Q: What does rev-vdW-DF2 with spin-orbit coupling give for a parallel bilayer of InSe in AbbA BccB stacking (sites lettered from the bottom, anions in capitals, doped by two symmetric gates, carriers at 300 K, atoms held fixed) (remark: not checked against measurements; rough if the carriers fill a light pocket)?
A: The Fermi level position with respect to the VBM for 3×10¹³ holes/cm² is 20 meV, the Fermi level position with respect to the VBM for 1×10¹³ holes/cm² is 53 meV, the Fermi level position with respect to the VBM for 0.3×10¹³ holes/cm² is 86 meV, the Fermi energy minus conduction-band-edge energy for a 2D electron concentration of 0.3×10¹³ cm⁻² is 59 meV, the Fermi energy minus conduction-band-edge energy for a 2D electron concentration of 1×10¹³ cm⁻² is 136 meV and the Fermi energy minus conduction-band-edge energy for a 2D electron concentration of 3×10¹³ cm⁻² is 382 meV.

Q: What does transition-state theory on r²SCAN+rVV10 give for the reaction HfI4 → HfI3* + I* at a full inhibitor layer of ethanol (bound by EtOH → C2H5O* + ½ H2; 6.7 per nm²), less one molecule per cell, on bare tungsten(110) (1.48 nm² cell, gas at 10 Pa) (remark: not checked against measurements; a lower path may exist; from a constrained structure, not a true saddle; the inhibitors move aside, over an unknown barrier; the reference layer relaxed to a lower form; the top may be a constrained point on the way into the layer; with estimated vibrations)?
A: The kB T² d ln k/dT for the reaction from the adsorbed state at 250 °C is 0.09 eV, the log10 of the prefactor of the reaction from the adsorbed state in s⁻¹ at 250 °C is 12.9, the log10[k(250 °C)/s⁻¹] for the adsorbed precursor state reacting is 12.1, the common logarithm of the rate coefficient for the reverse process (per second) at 250 °C is 10.2 and the log10 of the site-normalized forward reaction rate in s⁻¹ at 250 °C, treating the reaction as irreversible is 2.6.

Q: What does r²SCAN+rVV10 give for the reaction H2 → H* + H* on Cu2O(100) with bridging OH at an areal density of 5.6/nm², standing in for copper's native oxide (1.43 nm² cell) (remark: not checked against measurements)?
A: The reaction energy from the separated reactants to the adsorbed products is -0.11 eV.

Q: What does PBEsol on r²SCAN+rVV10 geometries give for a freestanding Hf0.5Zr0.5O2 membrane with (100) faces and 6 cation layers, derived from the centrosymmetric Pbcn polymorph (indexed on a 4.9 × 5.7 × 5.2 Å cell, Hf and Zr in alternate planes, with 1 H2O taken up on each face per 30 Å² cell) (remark: not checked against measurements; sensitive to the arrangement of H)?
A: The vacuum-level difference ΔE_vac between the two sides (absolute value) is 0.02 eV.

Q: What does HSE06 on r²SCAN geometries give for an O vacancy (charge +1; the missing O was bonded to 2 In and 1 Ga; nearest metals In at 2.0 Å, In at 2.1 Å, Ga at 2.3 Å, Ga at 3.5 Å and In at 3.8 Å) in amorphous InGaZnO4 generated with a cooling rate of 270 K/ps (remark: not checked against measurements; a learned potential made the glass; this form is never the stable one in HSE06)?
A: The overall ESR hyperfine broadening from In, Ga and H nuclei (standard deviation σ) is 479.2 mT, the square root of the second central moment of the full EPR spectrum due to In, Ga and H hyperfine interactions without the nucleus contributing most is 29.6 mT and the PR_spin (fraction of cell, ≈170 atoms) is 0.028.

Q: What does r²SCAN give for a Ga atom (bonded to 5 O; 3.72 Å from the defect) at interstitial H (charge -1; as H on metal; nearest metals Ga at 1.6 Å, Ga at 2.0 Å, Ga at 2.7 Å, Ga at 2.8 Å and Ga at 3.2 Å) in Ga2O3 in the amorphous phase (remark: such values missed their lab check; a learned potential made the glass; usually not the lowest form at this charge)?
A: The C_Q(⁷¹Ga) is -9.2 MHz and the asymmetry parameter η of the electric field gradient tensor is 0.49.

Q: What does vdW-DF2 give for SiH4 on clean Re(0001) (coverage 0.95 per nm², intact) (remark: partly dissociated, with a bond stretched by over 18%)?
A: The shortest interfacial Si-Re bond, adsorbate Si to substrate Re is 2.53 Å.

Task: estimate the RPBE result for the vacancy left by removing one Si atom from the Si-terminated (021) surface of C49 ZrSi2 (top atoms shifted to the lowest form found in the cut's own cell) (remark: the same calculation in r2SCAN missed its lab check on pure metals' adatoms; uses lower magnetic states in which it wasn't relaxed).
Answer: hopping barrier along [100] 0.54 eV and effective diffusion barrier along [100], formation energy plus migration barrier, stoichiometric crystal at 300 °C 1.57 eV

Q: What does rev-vdW-DF2 give for CCHO* on Ir(111) (remark: this method missed its lab check)?
A: The E_form (ref. CH4(g), H2O(g), H2(g)) is 2.62 eV.

Q: What does TASK on r²SCAN geometries give for Si (Fd-3m) with Sb on 0.463% of the Si sites (2.3×10²⁰ cm⁻³) (periodic array of neutral dopants, at the undoped r2SCAN lattice, no spin-orbit coupling) (remark: not checked against measurements)?
A: The EV(doped) − EV(undoped) with the host cores aligned is -0.013 eV, the unfolded spectral weight of the valence band maximum is 100 %, the Sb contribution to the valence band maximum is 0.8 %, the dopant-induced CB edge shift (host-core reference) is -0.028 eV, the Bloch character retained by the conduction band edge is 99 % and the Sb character at the bottom of the conduction band is 1.9 %.

Task: estimate the ωB97M-V//ωB97X-D3(BJ) result for gas-phase BF(OH) fragmentation yielding BF and OH (remark: not checked against measurements).
Answer: bond strength (BDE, 0 K) 3.91 eV

Q: What does PBE0-D3(BJ)/SMD//B3LYP-D4 give for the aqueous cleavage of the Zr-O bond of ZrF3-OZr(OH)3 (a cluster model of ZrO2) by H2O2 (keeping its O-O bond) (3 further explicit waters, etchant at 1 mol/L, a path on which the metal first binds the new group) (remark: this method missed its lab check; the change with temperature is unreliable; the metal has fewer neighbors than in many solids, so may react far more easily than its film; the metal may hold too few waters; ωB97M-V's barriers on metals are below measured ones; forms with a further bridge, which can be much lower, were left out)?
A: The base-10 logarithm of the per-bond Eyring rate in s⁻¹ at 80 °C and an etchant concentration of 1 mol L⁻¹ is 7.1.

Q: What does ωB97M-V/SMD//B3LYP-D4 give for the aqueous cleavage of the Si-Si bond of Si(GeH3)(SiH3)(OH)-SiH3 (a cluster model of SiGe) by OH⁻ (3 further explicit waters, etchant at 1 mol/L, associative path) (remark: this method missed its lab check)?
A: The product-complex free energy at 25 °C, referenced to the free reactants is -98.4 kJ/mol.

Q: What does ωB97M-V//ωB97X-D3(BJ) give for the gas-phase fragmentation [SiH(OH)]⁺ → [SiH]⁺ + OH (remark: not checked against measurements)?
A: The energy of dissociation at 0 K is 4.19 eV.

Q: What does r²SCAN give for an ordered alloy with indium at a site fraction x = 1/8 on the aluminum sublattice of AlN (aluminum nitride) (space group P6_3mc) (wurtzite structure, neutral Al7InN8 cell of symmetry P3m1, in tension along [0001], other stresses relaxed)?
A: The true stress at 1% tensile strain is 3.35 GPa, the true stress at 2.5% tensile strain is 8.48 GPa, the true stress at 5% tensile strain is 16.9 GPa, the true stress at 7.5% tensile strain is 24.8 GPa, the true stress at 10% tensile strain is 31.5 GPa and the true stress at 12.5% tensile strain is 36.1 GPa.

Q: What does r²SCAN give for polar orthorhombic (Pca21) HfO2 with Ba on 3.12% of the cation sites and compensating vacancies on 1.56% of the O sites ((111) film at -1% biaxial strain, one quasi-random Hf31BaO63 cell, uniform polarization reversal with the polar and spacer layers swapping roles) (remark: the same calculation in r2SCAN+rVV10 missed its lab check; the saddle didn't fully converge; real films switch at far lower fields)?
A: The Ec,int from the path's maximum slope, forward direction is 12.9 MV/cm and the intrinsic switching field from the maximum slope of the energy path, backward is 7.8 MV/cm.

Q: What does HSE06 on r²SCAN geometries give for an O atom (bonded to 2 Ga and 1 Zn at 1.82 to 1.92 Å) in amorphous In-Ga-Zn-O (In:Ga:Zn = 2:1:2) (defect-free, quenched sample 1) (remark: such values missed their lab check; a learned potential made the glass)?
A: The oxygen-17 quadrupolar coupling C_Q is 5.59 MHz.

Task: estimate the scalar-relativistic r²SCAN result for a neutral Si atom interacting with a neutral Rh atom in vacuum (lowest electronic state found).
Answer: highest occupied orbital eigenvalue εH at 0.2 Å -5.60 eV, highest occupied orbital eigenvalue εH at 0.25 Å -5.76 eV, highest occupied orbital eigenvalue εH at 0.3 Å -5.82 eV, highest occupied orbital eigenvalue εH at 0.35 Å -5.27 eV, highest occupied orbital eigenvalue εH at 0.4 Å -5.22 eV and highest occupied orbital eigenvalue εH at 0.45 Å -5.25 eV

Task: estimate the r²SCAN+rVV10//rev-vdW-DF2 result for CH3CH2CHCH2 adsorbed on Rh(111) (remark: the same calculation in rev-vdW-DF2 missed its lab check on binding energies; the slab's lower magnetic state isn't used).
Answer: harmonic-oscillator adsorption free energy at 10 Pa, 200 °C -0.44 eV, harmonic-oscillator adsorption free energy at 10 Pa, 300 °C -0.17 eV and harmonic-oscillator adsorption free energy at 10 Pa, 400 °C 0.09 eV

Task: estimate the CCSD(T)//ωB97X-D3(BJ) result for the dissociation of gas-phase GeH2(OH2) on electron capture into neutral H and a loose fragment complex of overall formula GeH(OH2)⁻ (remark: not checked against measurements).
Answer: thermochemical threshold Eth(0 K) 1.84 eV

Task: estimate the PBEsol (partly with r²SCAN force constants) + T-matrix and Boltzmann transport result for Sr at the Si position in 3C-silicon carbide (charge +2, 2 unpaired electrons, no free-carrier scattering, 1e20 defects/cm³) (remark: the same calculation in r2SCAN missed its lab check on dopants that give free carriers; leaves out scattering by the defect's spin or reorientation; may not be converged in the phonon mesh; from a small supercell, whose images affect the defect strongly).
Answer: lattice thermal conductivity at room temperature with defect scattering from the mass difference only 223 W/(m K)

Task: estimate the r²SCAN+rVV10 result for a gain peak (mostly the symmetric Si-H stretch of SiH3 bonded to Si) in the infrared difference spectrum (after less before, reacting groups only, field normal to the surface, 20 cm-1 line width) of the step SiH4(g) → SiH3* + H* (at an adatom and the nearest rest atom (bare Si and bare Si)) on clean Si(111)-2×2 with adatoms (1.5 nm² cell) (remark: the product may have lower forms).
Answer: ν̃_harm 2190 cm^-1

Q: What does LAK ΔSCF on r²SCAN geometries give for amorphous In-Ga-Zn oxide (In:Ga:Zn = 1:1:2) (defect-free, quenched sample 3) (remark: such values missed their lab check; a learned potential made the glass)?
A: The Δ(ΔBE) vs. crystalline In2O3 (mean O 1s BE minus mean In 3d BE) is 0.13 eV, the Δ[EB(O 1s) − EB(Ga 2p)] (mean binding energies, relative to crystalline β-Ga2O3) is -0.29 eV and the Δ(ΔBE) vs. crystalline ZnO (mean O 1s BE minus mean Zn 2p BE) is -0.39 eV.

Q: What does rev-vdW-DF2//r²SCAN+rVV10 give for methoxo(methyl)bis(methylcyclopentadienyl)hafnium adsorbed on bare cubic TaN(100), distorted (1.54 nm² cell) (remark: not checked against measurements; a structure isn't fully relaxed; its electronic state is in doubt; the ideal slab's distortion is peculiar to this cell)?
A: The molecular ΔE_ads (negative for binding) is -1.80 eV.

Task: estimate the B2GP-PLYP-D3(BJ)//ωB97X-D3(BJ) result for gaseous GaMe(tBu) (name: (tert-butyl)(methyl)gallium) (remark: not checked against measurements).
Answer: VIE 6.64 eV, adiabatic ionization energy 5.69 eV, VEA 0.68 eV, adiabatic electron affinity 1.07 eV and anion VDE 1.33 eV

Task: estimate the r²SCAN+rVV10 on rescaled rev-vdW-DF2 geometries result for Cl_Ni in the outermost plane of δ-Ni2Si(100) (Ni termination) (axes b < a < c, Cl relaxes off the site) (remark: the same calculation in rev-vdW-DF2 missed its lab check on pure metals; the clean slab may be magnetic; metastable, as the impurity lies lower away from the site).
Answer: E_sub (Cl from HCl(g) − ½ H2(g), Ni to FM bulk Ni) -0.62 eV

Q: What does r²SCAN give for a Ti vacancy defect neighboring a H interstitial in anatase (titanium dioxide) (charge -3, C1 symmetry, local vibrational mode: the highest of 2, mainly a stretch of O-H) (remark: rough, as the stretch pulls hard on its neighbours)?
A: The H→D isotope shift of the defect's harmonic vibrational frequency is -883.0 cm^-1, the ν(H)/ν(D) (harmonic, H → D at the defect) is 1.371 and the harmonic isotopic shift on replacing ¹⁶O with ¹⁸O at a site 0.99 Å from the defect's H is -11.1 cm^-1.

Q: What does r²SCAN ΔSCF on r²SCAN+rVV10 geometries give for a surface Al atom (bonded to 6 Ni and 4 Al, and to N of the adsorbate; 0.1 Å above the adsorbate-free surface's top heavy atom; one of 2 alike) beside intact adsorbed NH on bare NiAl(110) surface (coverage 1.08 per nm²) (remark: its lab check passed, but had no case like this)?
A: The Al 2p3/2 relative binding energy (substrate line set to zero) is 0.17 eV, the Al 2p3/2 CLS in the initial-state approximation, relative to the substrate peak is 0.21 eV and the ΔBE_final(Al 2p3/2) vs. substrate peak is -0.04 eV.

Q: What does rev-vdW-DF2 with HSE06 band edges give for an O interstitial in zinc-blende Ge0.5Si0.5 (space group F-43m) (with the pure elements as reservoirs) (remark: a lower state may be missing; not checked against measurements)?
A: The energy of defect formation with the Fermi level at the gap centre is -1.95 eV and the favored charge state for the Fermi level at the gap center is 0.00 e.

Task: estimate the r²SCAN+rVV10 result for w-AlN:Sc with Sc at 8.33% of cation sites ((0001) film at 0% biaxial strain, one quasi-random Al44Sc4N48 cell, uniform polarization reversal through the layered hexagonal structure).
Answer: ½ΔP on switching, c-axis component 129.3 μC/cm2, mean anion displacement between the two polarization states, relative to the cations 1.155 Å and effective anion charge averaged over the switching path -2.98 e

Q: What does r²SCAN-D4//ωB97X-D3(BJ) give for the gas-phase dissociative ionization e⁻ + WO2(NMe2) → WO(NMe2) + O⁺ + 2 e⁻ (remark: not checked against measurements)?
A: The thermochemical threshold Eth(0 K) is 21.40 eV.

Q: What does harmonic transition-state theory on optB88-vdW//rev-vdW-DF2 give for the surface reaction CH2CHCH* + O* ⟶ CHCHCH* + OH* on the Ni(111) slab (remark: the same calculation in rev-vdW-DF2 missed its lab check on barriers)?
A: The log10 of the site-normalized forward rate constant in s⁻¹ at unit coverages, 200 °C is 1.2, the log10 of the site-normalized forward rate constant in s⁻¹ at unit coverages, 300 °C is 3.3, the log10 of the site-normalized forward rate constant in s⁻¹ at unit coverages, 400 °C is 4.8 and the common logarithm of the rate constant of the back reaction in s⁻¹ per site, at 300 °C and unit coverages is 3.6.